Task: estimate the WC result for Na₂Nb₂Se₃Te (P3m1).
Answer: hole mass (harmonic mean over directions) 0.775 m_e

Task: estimate the r2SCAN result for Nb4MoSi3C8 (P3m1) (+0.8% biaxial strain in the (0001) plane).
Answer: strain normal to the (0001) plane -0.523 %

Task: estimate the mBEEF result for Ir₂LaZn₂ (I4/mmm).
Answer: density of states within about 0.2 eV of the Fermi level 0.427 states/eV per atom

Q: What does HSE06 give for TiNbRu2Co2 (Imm2) (+2.25% biaxial strain in the (010) plane)?
A: The density of states within about 0.2 eV of the Fermi level is 0.876 states/eV per atom, the energy relative to the unstrained cell is 13.85 meV/atom and the mean in-plane stress, positive in tension is 6.511 GPa.

Task: estimate the MACE-MPA-0 (machine-learned potential) result for Al₅CrTi₆ (P2/m).
Answer: lowest optical phonon at the zone centre (negative if imaginary) 106.8 cm⁻¹

Q: What does HSE06 give for BaCdLaSrTe₄ (P2/m) (remark: doubtful: the average over energy may be far from the value at the Fermi level itself, and can even change the other way)?
A: The density of states within about 0.4 eV of the Fermi level is 0.400 states/eV per atom.

Q: What does mBEEF give for Cu₂V (Cmcm)?
A: The density of states within about 0.4 eV of the Fermi level is 0.763 states/eV per atom.

Task: estimate the HSE06 result for MgPbSn₂Te₄ (Cmmm) (remark: doubtful: it includes the strain energy of another functional's geometry).
Answer: energy relative to the P2/m order -16.30 meV/atom

Task: estimate the WC result for Pb₅S₂Te₄Zn (Cm).
Answer: theoretical smallest direct gap 1.062 eV

Task: estimate the PBEsol result for BrCsGeO₆ (P312) (at the lattice parameters of CsGeO₆I).
Answer: shear modulus (Hill average) 26.96 GPa, Young's modulus (Hill average) 67.29 GPa, elastic constant C11 138.6 GPa, elastic constant C12 48.55 GPa, elastic constant C13 8.95 GPa and elastic constant C33 52.53 GPa

Q: What does r2SCAN give for RuPd4NiSi3 (Amm2)?
A: The energy of formation is -0.57 eV/atom.

Q: What does r2SCAN give for Ag₂Ba (Cmmm)?
A: The bulk modulus is 37 GPa.

Q: What does PET-OMAD-S (machine-learned potential) give for AuNiPdZn₃ (I4/mmm) (ε_biax = +0.75% in the (110) plane)?
A: The volume is 13.5 Å³/atom.

Q: What does HSE06 give for HfTi2C2 (P3m1) (at 2.5 GPa)?
A: The theoretical band gap is 0.00 eV.

Q: What does r2SCAN give for HfNbSn₂TaZr (Ama2)?
A: The density is 10.28 g/cm³, the mean distance to the nearest neighbour is 2.893 Å, the lattice constant a is 5.737 Å, the lattice constant b is 5.733 Å and the lattice constant c is 15.34 Å.

Q: What does PBEsol+U give for AgAl₃Pr (I4mm) (ε_biax = -0.75% in the (100) plane)?
A: The density of states within about 0.2 eV of the Fermi level is 0.247 states/eV per atom, the spin polarisation near the Fermi level is -4.11 % and the largest spin moment on one atom is 1.926 μB.

Task: estimate the r2SCAN result for Ni₂Sn₄Zn (R3̄m).
Answer: density of states within about 0.2 eV of the Fermi level 0.365 states/eV per atom

Task: estimate the PBEsol+DMFT result for LaMnSi₂Ti (I4̄m2) (at the lattice parameters of LaMnTiGe₂).
Answer: largest lasting moment of a d shell in the paramagnet 2.177 μB and largest instantaneous moment of a d shell 2.823 μB

Task: estimate the PBEsol result for MoPt2Al4 (R-3m).
Answer: bulk modulus 169 GPa

Q: What does r2SCAN give for Au₃Pt₅ (R3̄m)?
A: The volume is 16.1 Å³/atom.

Q: What does PBEsol give for Ir₄S₃Sb₄Te (R3)?
A: The energy of formation is -0.47 eV/atom.

Task: estimate the MACE-MPA-0 (machine-learned potential) result for B₂GeO₆Zn (R3̄).
Answer: bulk modulus 161 GPa

Task: estimate the mBEEF result for C₆H₂₈N₆S₆Ge₂ (P1̄) (remark: doubtful).
Answer: mean electron mass 2.45 m_e

Q: What does rMS-RPBEl give for As₄Hf₂Pd (P4̄m2) ([110]–[001] shear strain: +0.75%)?
A: The density of states within about 0.2 eV of the Fermi level is 0.336 states/eV per atom.